HSE06+D3(BJ) run on near-interface oxygen vacancy in the a-Al2O3/SnO(001) stack, SnO side of interface 2, depth 2.8 Å, 4 Sn first neighbours (remark: one site in one model) finished: total spin magnetisation in charge state 0 = 0.00 μB, closest Sn–Sn distance across the vacancy at charge 0 = 3.27 Å
HSE06 run on C dangling bond (backed by three Si, a C adatom over a second-layer C) with added F near the interface of nitrided SiO2 on the polar faces of 4H-SiC, 0.4 Å into nitrided a-SiO2 from interface 1 (Si-face 4H-SiC(0001)/SiO2) (remark: one site in one model) finished: total spin magnetisation in charge state 0 = 0.00 μB, minimum bond length at the F atom (F–C bond), charge state 0 = 1.345 Å, IAO charge of the F atom, charge state 0 = -0.26 e
HSE06 run on O vacancy with added H near the interface of SiO2 on the polar faces of Al0.25Ga0.75N, 1.0 Å into the a-SiO2 layer from interface 1 with the (0001) metal face of Al0.25Ga0.75N (remark: one site in one model) finished: total spin magnetisation in charge state +1 = 0.00 μB, minimum bond length at the H atom (H–Si bond), charge state +1 = 1.563 Å, IAO charge of the H atom, charge state +1 = -0.22 e
HSE06 run on regular Ge-Ge bond plus H near the GeO2-on-Ge(001) interface, 1.1 Å from interface 1 on the Ge side (remark: one site in one model; the passivant doesn't stay bonded at the defect) finished: total spin magnetisation in charge state +1 = 0.00 μB, minimum bond length at the H atom (H–O bond), charge state +1 = 1.006 Å, IAO charge of the H atom, charge state +1 = 0.40 e
HSE06 run on Ga on Hf's site near the interface of amorphous HfO2 on amorphous InGa3Zn2O8, 1.5 Å into the amorphous HfO2 from interface 2, at a site bonded to 6 O (remark: one site in one model) finished: total spin magnetisation in charge state 0 = 1 μB, minimum bond length at the Ga atom (Ga–O bond), charge state 0 = 1.906 Å, IAO charge of the Ga atom, charge state 0 = 1.06 e, peak single-atom spin from Hirshfeld population analysis, on O, in the 0 charge state = 0.55 μB
HSE06 run on interstitial N near the a-HfO2/a-InGaZn4O7 interface, 0.6 Å into the amorphous HfO2 from interface 2, bonded to 3 O at charge +5, bonded to 1 Hf + 1 In + 1 O + 1 Zn at charge -1 (remark: one site in one model) finished: total spin magnetisation in charge state +1 = 2 μB, minimum bond length at the N atom (N–O bond), charge state +1 = 1.223 Å, IAO charge of the N atom, charge state +1 = -0.29 e, peak single-atom spin from Hirshfeld population analysis, on N, in the +1 charge state = 0.92 μB
HSE06 run on oxygen vacancy near the interface between HfO2 and In-terminated InP(001), 0.3 Å into the amorphous HfO2 from interface 1, the upper cation-terminated (001) face of InP against HfO2, at a site bonded to 1 Hf + 2 In (remark: one site in one model) finished: total spin magnetisation in charge state +1 = 1 μB, closest Hf···In approach across the vacancy at charge state +1 = 3.02 Å, peak single-atom spin from Hirshfeld population analysis, on In, in the +1 charge state = 0.36 μB
HSE06 run on an As vacancy near the interface of Al2O3 on cation-terminated In0.5Ga0.5As(001), 4.9 Å into the In0.5Ga0.5As from interface 1, the upper cation-terminated (001) face of In0.5Ga0.5As against Al2O3, at a site bonded to 2 Ga + 2 In (remark: one site in one model) finished: total spin magnetisation in charge state -2 = 1 μB, closest Ga···In approach across the vacancy at charge state -2 = 2.72 Å, peak single-atom spin from Hirshfeld population analysis, on Ga, in the -2 charge state = 0.16 μB
HSE06 run on copper on the indium site near the interface of a-HfO2 on a-In3GaZn2O8, at a depth of 0.6 Å in amorphous In3GaZn2O8 from interface 2, 6-fold coordinated by O (remark: one site in one model) finished: total spin magnetisation in charge state -1 = 1 μB, minimum bond length at the Cu atom (Cu–O bond), charge state -1 = 1.970 Å, IAO charge of the Cu atom, charge state -1 = 1.33 e, peak single-atom spin from Hirshfeld population analysis, on Cu, in the -1 charge state = 0.75 μB
HSE06 run on V_O + Cl near the interface of a-HfO2 on a-SiO2, depth in a-HfO2 = 2.7 Å, relative to interface 1 (remark: one site in one model) finished: total spin magnetisation in charge state +2 = 1 μB, minimum bond length at the Cl atom (Cl–Hf bond), charge state +2 = 2.533 Å, IAO charge of the Cl atom, charge state +2 = -0.15 e, peak single-atom spin from Hirshfeld population analysis, on O, in the +2 charge state = 0.66 μB
HSE06 run on regular Si–Si bond with 2 extra Cl near the interface of Si(001) capped by SiO2 (model 2), 1.9 Å from interface 1 on the Si side (remark: one site in one model; the defect moves or rebonds away from this site; its rebonding leaves an atom further out short of a bond) finished: total spin magnetisation in charge state +2 = 0.00 μB
HSE06 run on B_Si point defect near the interface of SiO2 on Si3N4, at a depth of 0.8 Å in amorphous SiO2 from interface 2, with 1 N and 3 O nearest neighbors (remark: one site in one model) finished: total spin magnetisation in charge state -1 = 0.00 μB, minimum bond length at the B atom (B–O bond), charge state -1 = 1.468 Å, IAO charge of the B atom, charge state -1 = 0.59 e
HSE06 run on N on O's site with added H near the interface of amorphous Al2O3 on β-Ga2O3(-201), β-Ga2O3, 3.3 Å from interface 1 (remark: one site in one model; the passivant doesn't stay bonded at the defect) finished: total spin magnetisation in charge state +6 = 0.00 μB
HSE06+D3(BJ) run on an S vacancy with added 2 F near the interface of amorphous HfO2 on monolayer WS2, 1.5 Å into the monolayer WS2 from interface 1 (remark: one site in one model) finished: total spin magnetisation in charge state +2 = 0.00 μB
HSE06 run on O vacancy near the o-HfO2(100)/a-Al2O3 interface, at a depth of 2.1 Å inside the orthorhombic HfO2, measured from interface 2, with 3 Hf nearest neighbours (remark: one site in one model) finished: total spin magnetisation in charge state -2 = 0.00 μB, closest Hf–Hf distance across the vacancy at charge -2 = 3.10 Å
HSE06 run on Ti adatom on freestanding 1L-MoS2 (2H, biaxial strain ε = +2%) (remark: such sites, shapes and spins missed their lab check) finished: net spin polarization N_↑ − N_↓ in the +2 charge state = 2 μB, nearest-neighbor Ti–S distance in charge state +2 = 2.44 Å, h_Ti above the outer atomic plane (q = +2) = 1.54 Å, Ti Bader charge, charge state +2 = 1.44 e, net spin polarization N_↑ − N_↓ in the +1 charge state = 3 μB, nearest-neighbor Ti–S distance in charge state +1 = 2.43 Å
HSE06 run on OH on Sb's site in free-standing monolayer antimonene (buckled honeycomb) (remark: such sites, shapes and spins missed their lab check) finished: net spin polarization N_↑ − N_↓ in the +1 charge state = 1 μB, net spin polarization N_↑ − N_↓ in the 0 charge state = 0.0 μB, net spin polarization N_↑ − N_↓ in the -1 charge state = 1 μB
HSE06 run on Si4O5N2 on (001)-oriented Si, Si dangling bond (backed by three Si, a centre of the Pb family) with added O near the interface, 0.9 Å from interface 1 on the Si side (remark: one site in one model; the passivant also bonds to other atoms; its rebonding leaves an atom further out short of a bond) finished: total spin magnetisation in charge state 0 = 1 μB, minimum bond length at the O atom (O–Si bond), charge state 0 = 1.618 Å, IAO charge of the O atom, charge state 0 = -0.93 e, peak single-atom spin from Hirshfeld population analysis, on Si, in the 0 charge state = 0.52 μB
HSE06 run on a Ga vacancy near the interface of pseudomorphic Al0.25Ga0.75N on GaN(0001), 1.6 Å into the Al0.25Ga0.75N from interface 1, the Ga face, (0001), of GaN against Al0.25Ga0.75N, at a site bonded to 4 N (remark: one site in one model) finished: total spin magnetisation in charge state -2 = 1 μB, closest N–N distance across the vacancy at charge -2 = 3.52 Å, peak single-atom spin from Hirshfeld population analysis, on N, in the -2 charge state = 0.75 μB
HSE06 run on an Al vacancy near the interface of Al2O3 on Al0.25Ga0.75N(0001), 0.8 Å into the Al0.25Ga0.75N from interface 1, the Ga face, (0001), of Al0.25Ga0.75N against Al2O3, at a site bonded to 3 N + 1 O (remark: one site in one model; the defect moves or rebonds away from this site) finished: total spin magnetisation in charge state +3 = 0.00 μB, closest N–N distance across the vacancy at charge +3 = 1.11 Å
HSE06 run on Si vacancy near the Si2N2O/Si(001) interface, 2.3 Å into Si from interface 1, 4-fold Si-coordinated site (remark: one site in one model) finished: total spin magnetisation in charge state -1 = 1 μB, closest Si–Si distance across the vacancy at charge -1 = 2.58 Å, peak single-atom spin from Hirshfeld population analysis, on Si, in the -1 charge state = 0.43 μB
HSE06 run on an As vacancy with added 2 F near the interface of Al2O3 on As-terminated GaAs(001), 0.7 Å into the GaAs from interface 1, the upper As-terminated (001) face of GaAs against Al2O3 (remark: one site in one model; the defect moves or rebonds away from this site) finished: total spin magnetisation in charge state +1 = 0.00 μB
HSE06+D3(BJ) run on H at an interstitial site near the interface between the MoS2 monolayer and its amorphous Al2O3 overlayer, 0.1 Å into monolayer MoS2 from interface 2, bonded to 1 O in charge state +1 and to 1 Al in charge state -1 (remark: one site in one model; its depth differs with its charge) finished: total spin magnetisation in charge state +1 = 0.00 μB, minimum bond length at the H atom (H–O bond), charge state +1 = 0.958 Å, IAO charge of the H atom, charge state +1 = 0.42 e
HSE06 run on C_O with added H near the a-Al2O3/a-InGaZnO4 interface, depth in a-InGaZnO4 = 6.3 Å, relative to interface 2 (remark: one site in one model; its depth differs with its charge) finished: total spin magnetisation in charge state +1 = 0.00 μB